Within r²SCAN, P substituting for C in Ge3SiC (C2/m) (1 in 6) is found to have a substitution energy of -1.9 eV.
Within DFT-LDA, Bi substituting for Ge in YGeS (I4/mmm) (1 in 10) (remark: doubtful: it includes the strain energy of another functional's geometry) is found to have a substitution energy of 0.0 eV.
Within GGA-PBEsol, manganese incorporated on the molybdenum sublattice (MnMo) in D019 MoCo₃ (1 in 6) is found to have a substitution energy of 0.9 eV.
Indium incorporated on the bismuth sublattice (InBi) in Ag₄SnBi (F4̄3m) (1 in 4) was studied in HSE, where its substitution energy equals -0.1 eV.
Palladium incorporated on the cobalt sublattice (PdCo) in Ir₂CoPt (P4mm) (1 in 8) was studied in r²SCAN (remark: doubtful: it includes the strain energy of another functional's geometry), where its substitution energy equals 0.1 eV.
Within MACE-MPA-0 (machine-learned potential), lithium incorporated on the tantalum sublattice (LiTa) in tantalum disilicide (P3₂12) (1 in 9) is found to have a substitution energy of 2.3 eV.
Within MACE-MPA-0 (machine-learned potential), arsenic incorporated on the nitrogen sublattice (AsN) (site 2 of 3) in In₂Ga₃N₅ (I4̄m2) (1 in 25) is found to have a substitution energy of 1.7 eV.
Within HSE, titanium incorporated on the tin sublattice (TiSn) in CuSbSnS₄ (Imma) (1 in 4) is found to have a substitution energy of -3.3 eV.
Within r²SCAN, gallium incorporated on the lead sublattice (GaPb) (site 2 of 3) in Pb₃Sn₂HgTe₆ (Pm) (1 in 6) is found to have a substitution energy of 0.9 eV.
Nitrogen incorporated on the carbon sublattice (NC) (next to 4 Ta and 2 W) in Ta₅WC₆ (C2/m) (1 in 18) was studied in r2SCAN+SOC (remark: doubtful: it includes the strain energy of another functional's geometry), where its substitution energy equals -0.9 eV.
Indium incorporated on the zinc sublattice (InZn) (next to 4 Te) in Cd₂Zn₂STe₃ (Pm) (1 in 8) was studied in HSE (remark: doubtful: it includes the strain energy of another functional's geometry), where its substitution energy equals 1.5 eV.
Cadmium incorporated on the boron sublattice (CdB) (4-fold site) in magnesium tetraboride (Pnma) (1 in 32) was studied in r2SCAN+SOC, where its substitution energy equals 5.7 eV.
Within r²SCAN, bismuth incorporated on the tin sublattice (BiSn) in Ni₆SnSe₂ (Cm) (1 in 4) is found to have a substitution energy of 1.6 eV.
Within HSE, arsenic incorporated on the germanium sublattice (AsGe) in La₅Rh₂Ge (Fmmm) (1 in 4) (remark: doubtful: it includes the strain energy of another functional's geometry) is found to have a substitution energy of -1.1 eV.
Within GGA-PBEsol, copper incorporated on the rhodium sublattice (CuRh) in LaRhNiAl₂ (Cmme) (1 in 6) is found to have a substitution energy of 1.4 eV.
Within r2SCAN+SOC, aluminum incorporated on the germanium sublattice (AlGe) (site 2 of 3) in Ge₂Si (C222₁) (1 in 32) (remark: doubtful: it includes the strain energy of another functional's geometry) is found to have a substitution energy of 0.7 eV.
Zinc incorporated on the indium sublattice (ZnIn) in Pd₈In₂Bi (Cmmm) (1 in 6) was studied in PET-MAD-S 1.6 (machine-learned potential), where its substitution energy equals 0.6 eV.
Platinum incorporated on the palladium sublattice (PtPd) in SrCa₂Pd₂ (P4/mbm) (1 in 12) was studied in PET-OMat-S (machine-learned potential), where its substitution energy equals -0.5 eV.
Within AM05, copper incorporated on the nickel sublattice (CuNi) (11-fold site) in CaNi₆As₄ (P6̄m2) (1 in 18) (remark: doubtful: it includes the strain energy of another functional's geometry) is found to have a substitution energy of 0.7 eV.
Phosphorus incorporated on the selenium sublattice (PSe) (site 3 of 4) in a sheet of PtSSe (1 in 12) was studied in r²SCAN, where its substitution energy equals 1.1 eV.
Within GGA-PBEsol, lanthanum incorporated on the zirconium sublattice (LaZr) (8-fold site) in Zr₃GeO₈ (I4̄2m) (1 in 12) is found to have a substitution energy of 3.1 eV.
Pb substituting for In in Ca2PdIn (P4/mmm) (1 in 8) was studied in HSE, where its substitution energy equals -0.2 eV.
Gold incorporated on the palladium sublattice (AuPd) in Heusler ScPd₂In (Fm3̄m) (1 in 16) was studied in HSE, where its substitution energy equals 0.7 eV.
Within r2SCAN+D3(BJ), I substituting for Se (next to 1 Sn and 2 V) in VSnS2Se2 (Cm) (1 in 12) is found to have a substitution energy of -1.0 eV.